Computed values

Task: estimate the HSEsol+SOC result for CaO5Sr4 (I4/m) (remark: doubtful).
Answer: electron band mass 0.51 m_0

Q: What does LAK give for F6Ge2Pb (C2/m)?
A: The electron band mass is 0.78 m_0.

Task: estimate the rev-vdW-DF2 result for CdGeK2Se4 (I-4).
Answer: electron band mass 0.26 m_0

Q: What does DFT (r2SCAN) give for CdMg3O4 (Cmmm)?
A: The electron band mass is 0.31 m_0.